Simulation summary

Calculations on MoN [Pm-3m] with SCAN yield a density of states within about 0.2 eV of the Fermi energy of 0.352 states/eV per atom.
Calculations on LaCu2Ag3 [P6/mmm, no. 191] with HSE03+SOC yield a density of states within about 0.2 eV of the Fermi energy of 0.640 states/eV per atom.
Calculations on WSi [P4/nmm, no. 129] with HSE06 hybrid DFT yield a density of states within about 0.2 eV of the Fermi energy of 0.170 states/eV per atom and an average electron speed at the Fermi level of 5.638 10⁵ m/s.
Calculations on MgRhZn [Imma] (on the lattice of MgAgZn) with HSE06 hybrid DFT yield a density of states within about 0.2 eV of the Fermi energy of 0.449 states/eV per atom.
With DFT (PBEsol), we obtain for ordered Ta0.5Nb0.5W [Pm, no. 6] a density of states within about 0.2 eV of the Fermi energy of 0.689 states/eV per atom, an average electron speed at the Fermi level of 5.973 10⁵ m/s, a G_VRH of 87.17 GPa, an E_Hill of 234.9 GPa, a direction-averaged ωp of 7.618 eV and a product of resistivity and electron mean free path, averaged over directions of 6.973 10⁻¹⁶ Ω m².
With MS1, we obtain for SrCu2 [I4_1/amd, no. 141] a density of states within about 0.2 eV of the Fermi energy of 0.415 states/eV per atom.
Calculations on MgVPd2 [P4/mmm, no. 123] with HISS yield a density of states within about 0.2 eV of the Fermi energy of 0.422 states/eV per atom.
With HSE06 hybrid DFT, we obtain for ZnY2 [P4/mmm, no. 123] a density of states within about 0.2 eV of the Fermi energy of 0.917 states/eV per atom.
Calculations on ordered Mg0.4Cd0.6Te [R-3m, no. 166] with r2SCAN+SOC yield a density of states within about 0.2 eV of the Fermi energy of 0.283 states/eV per atom.
Calculations on InGeSb2 [R-3m] with OFR2 yield a density of states within about 0.2 eV of the Fermi energy of 0.510 states/eV per atom and an average electron speed at the Fermi level of 9.627 10⁵ m/s.
Calculations on SrHgIn2Ge [I4mm, no. 107] (-1.6% biaxial strain parallel to (110)) with HSE06 hybrid DFT yield a density of states within about 0.2 eV of the Fermi energy of 0.222 states/eV per atom, an elastic strain energy of 2.615 meV atom⁻¹ and a ⟨σ∥⟩ (tension positive) of -0.943 GPa.
With AM05, we obtain for Sr2LuWO6 [C2/m] (+6.75% shear strain between [100] and [010]) a density of states within about 0.2 eV of the Fermi energy of 0.339 states/eV per atom.
With r2SCAN meta-GGA, we obtain for Zr2N [P4_2/mnm, no. 136] (using the Ti2N cell parameters) a density of states within about 0.2 eV of the Fermi energy of 0.502 states/eV per atom, a direction-averaged ωp of 5.612 eV, an intraband plasma frequency ωp (E ∥ ab) of 4.992 eV, a free-carrier plasma energy in the c direction of 6.681 eV, a product of resistivity and electron mean free path, averaged over directions of 8.862 10⁻¹⁶ Ω m² and a ρλ figure of merit for basal-plane transport of 10.96 10⁻¹⁶ Ω m².
Calculations on Hf2CrN [Immm, no. 71] (using the Hf2TiN cell parameters) with r2SCAN meta-GGA yield a density of states within about 0.2 eV of the Fermi energy of 0.601 states/eV per atom, an average electron speed at the Fermi level of 3.084 10⁵ m/s, a spin polarization near the Fermi level of 37.77 % and a highest spin moment of any atom of 2.446 Bohr magnetons.
With rev-vdW-DF2, we obtain for Ta2WMoP4 [Amm2] a density of states within about 0.2 eV of the Fermi energy of 0.376 states/eV per atom.
Calculations on Sc2ZnAg [Fm-3m, no. 225] with r2SCAN meta-GGA yield a density of states within about 0.2 eV of the Fermi energy of 0.723 states/eV per atom, an average electron speed at the Fermi level of 4.698 10⁵ m/s, a direction-averaged ωp of 5.172 eV and a product of resistivity and electron mean free path, averaged over directions of 10.01 10⁻¹⁶ Ω m².
Calculations on W5Ru [Cmmm, no. 65] with v2-sregTM yield a density of states within about 0.2 eV of the Fermi energy of 0.836 states/eV per atom.
Calculations on TaNbTi2C3 [R3m] (on the lattice of TaNbW2C3) with rev-vdW-DF2 yield a density of states within about 0.2 eV of the Fermi energy of 0.492 states/eV per atom.
Calculations on Sc2SiTe [R-3m, no. 166] (under biaxial strain of +2% in the (10-10) plane, other dimensions fixed) with v2-sregTM yield a density of states within about 0.2 eV of the Fermi energy of 0.181 states/eV per atom and an average electron speed at the Fermi level of 5.153 10⁵ m/s.
With DFT (PBEsol), we obtain for YRh2Sn [I4/mmm] (+1.5% shear strain between [110] and [001]) a density of states within about 0.2 eV of the Fermi energy of 0.377 states/eV per atom, an average electron speed at the Fermi level of 5.559 10⁵ m/s, an elastic strain energy of 0.880 meV atom⁻¹ and a shear stress component of 1.056 GPa.
Calculations on PdNiAgSn [I-4m2] with HSE06 hybrid DFT yield a density of states within about 0.2 eV of the Fermi energy of 0.339 states/eV per atom and an average electron speed at the Fermi level of 10.52 10⁵ m/s.
With DFT (PBEsol), we obtain for Fe2NiGa [F-43m] a density of states within about 0.2 eV of the Fermi energy of 0.553 states/eV per atom, an average electron speed at the Fermi level of 3.643 10⁵ m/s, a spin polarization near the Fermi level of -11.98 %, a G_VRH of 72.40 GPa, an E_Hill of 193.8 GPa and a C11 of 235.2 GPa.
With DFT-LDA, we obtain for Mg3Ga [Pm-3m, no. 221] a density of states within about 0.2 eV of the Fermi energy of 0.381 states/eV per atom, an average electron speed at the Fermi level of 10.31 10⁵ m/s, a direction-averaged ωp of 8.058 eV and a product of resistivity and electron mean free path, averaged over directions of 8.603 10⁻¹⁶ Ω m².
With PBEsol+D3, we obtain for AuCu2SbS4 [I-42m, no. 121] (uniaxially strained by +1% along [001]) a density of states within about 0.2 eV of the Fermi energy of 0.165 states/eV per atom.
Calculations on CrB-type YGe [Cmcm, no. 63] (uniaxial ε_[100] = -3.6%, ε⊥ = 0) with HSE06 hybrid DFT yield a density of states within about 0.2 eV of the Fermi energy of 0.415 states/eV per atom, an average electron speed at the Fermi level of 5.587 10⁵ m/s and a σ_uniaxial (tensile > 0) of -6.102 GPa.
Calculations on L12 PtNi3 [Pm-3m, no. 221] (-1% biaxial strain parallel to (110)) with DFT-LDA yield a density of states within about 0.2 eV of the Fermi energy of 1.781 states/eV per atom, an average electron speed at the Fermi level of 2.376 10⁵ m/s, a spin polarization near the Fermi level of -43.09 % and a highest spin moment of any atom of 0.512 Bohr magnetons.
With AM05, we obtain for Ba5In [P4/mmm, no. 123] (-1.2% biaxial strain parallel to (100)) a density of states within about 0.2 eV of the Fermi energy of 1.489 states/eV per atom.
Calculations on SnGe3C2 [P3m1] (+1.6% biaxial strain in the (0001) plane) with DFT-LDA yield a density of states within about 0.2 eV of the Fermi energy of 0.113 states/eV per atom.
Calculations on ScSbSe [P4/nmm, no. 129] (uniaxially strained by +1.5% along [001]) with DFT (PBEsol) yield a density of states within about 0.2 eV of the Fermi energy of 0.399 states/eV per atom, an elastic strain energy of 1.774 meV atom⁻¹ and a σ_uniaxial (tensile > 0) of 1.591 GPa.
With PBEsol+SOC, we obtain for V2AgGa [P4/mmm, no. 123] a density of states within about 0.2 eV of the Fermi energy of 0.978 states/eV per atom and an average electron speed at the Fermi level of 3.005 10⁵ m/s.
With rSCAN, we obtain for ZnNbF6 [P312, no. 149] (at a pressure of 15 GPa) a density of states within about 0.2 eV of the Fermi energy of 1.198 states/eV per atom.
With PBEsol+SOC, we obtain for WRu2Co [P4/mmm, no. 123] a density of states within about 0.2 eV of the Fermi energy of 0.878 states/eV per atom.